Simulation summary

## WF₆(ads) on clean Au(111), adsorbed without dissociation, 0.86/nm²
r²SCAN+rVV10 results
remark: the real surface's reconstruction is left out
shortest nonbonded distance from F of the adsorbed species to Au of the substrate surface: 2.96 angstrom
largest change in W-F bond length on adsorption: 0.014 angstrom